First-principles data

Crystal, Symmetry, System, Method, Remark, Result, measured
ClFYb, "P4/nmm, No. 129", 6 GPa, r2SCAN, -, harmonic average of the effective mass of holes over crystal directions 1.099 mₑ; median optical excitation energy 11.53 eV, -
InNZr₂ MAX phase, -, uniaxially strained by -0.5% along [0001], r2SCAN, -, volume 17.5 A^3/atom, -
SrPbMgH6, P3m1, +2.4% shear strain between [0001] and [1-100], PET-OMAD-S+D3(BJ) (machine-learned potential), -, strain-induced change in total energy 0.630 meV per atom; σ_shear 0.773 GPa, -
Mg₂FeH₆ (magnesium iron hexahydride), "Fm3̄m, No. 225", -, optPBE-vdW, -, strong-absorption onset (α = 10 μm⁻¹) 3.239 eV; reflectance R at λ = 589 nm 18.19 %; refractive index n (λ = 589 nm) 2.487; imaginary part of the refractive index at 589 nm 0.001; refractive index n (λ = 193 nm) 2.494; imaginary part of the refractive index at 193 nm 1.530, -
zincblende magnesium sulphide, -, -, r2SCAN, -, ε(0) 6.2, "MgS (rock salt, Fm-3m): static permittivity 11"
Bi₄Br₂Ru, "I4/m, No. 87", -, HSE06+D3, -, calculated bandgap 1.23 eV, -
MoS₄Sn, "P2/m, No. 10", -, r²SCAN+rVV10, -, "near-Fermi-level density of states (DOS, window half-width ≈ 0.2 eV) 0.389 states/eV per atom", -
AgF₆LuRb₂, "Fm3̄m, No. 225", -, PBEsol, -, B0 47 GPa, -
V2Cr3, I4/mmm, -2% biaxial strain in the (001) plane, r²SCAN-L, -, volume 11.7 A^3/atom, -
Al₄NbPt₂W₂, "C222, No. 21", 8 GPa, MS2, "doubtful: the average over energy may be far from the value at the Fermi level itself, and can even change the other way", "near-Fermi-level density of states (DOS, window half-width ≈ 0.2 eV) 0.660 states/eV per atom", -
GaNi₅P, "P4/mmm, No. 123", "(100) biaxial strain, ε∥ = +2%, ε⊥ = 0", v2-sregTM, -, "near-Fermi-level density of states (DOS, window half-width ≈ 0.2 eV) 0.198 states/eV per atom", -
Ga₂RuTi₆, "P6̄2m, No. 189", -, HSE06, -, volume 16.2 A^3/atom, -
Fe3Si, Fm-3m, -, PBEsol, -, cell parameter a 5.529 Å; theoretical density 7.689 g/cc; average nearest-neighbour interatomic distance 2.394 Å; shortest Fe–neighbor distance in the first coordination shell 2.394 Å; longest Fe bond length in the first coordination shell 2.394 Å, "a = 5.655 Å (BiF3 type (D03)), density 7.181 g/cm³ (X-ray)"
Al₃CuRu₄, "R3̄m, No. 166", -, r2SCAN, -, theoretical density 8.678 g/cc; average nearest-neighbour interatomic distance 2.557 Å; cell parameter a 4.203 Å; lattice constant c 20.59 Å; average distance from the Ru site to its first coordination shell 2.688 Å, -
Ir₅P₅Ta₄, "I4̄, No. 82", 2 GPa, PBE0-1/3, -, calculated bandgap 2.89 eV, -
Ga8Pb, I4/mmm, -, SevenNet-l3i5 (machine-learned potential), -, c11 44.92 GPa; c12 49.24 GPa; c13 47.14 GPa; c33 48.35 GPa; c44 1.25 GPa, -